Calculated properties

At the HSE06 level, a gold-for-titanium substitution in tetragonal lead titanate (remark: spin-orbit coupling matters here, and is left out; less sure for a partly filled d or f shell; the host's gap is unsure) shows a (3-/-) defect level above the top of the valence band of 1.15 eV and a (3-/-) defect level below the bottom of the conduction band of 1.96 eV.
According to LAK on r2SCAN geometries, an O atom (bonded to 1 In and 2 Ga at 1.80 to 2.15 Å) in amorphous In-Ga-Zn oxide (In:Ga:Zn = 2:3:1) (defect-free, quenched sample 3) (remark: such values missed their lab check; a learned potential made the glass) has a nuclear quadrupole coupling constant C_Q of ¹⁷O of 3.86 MHz.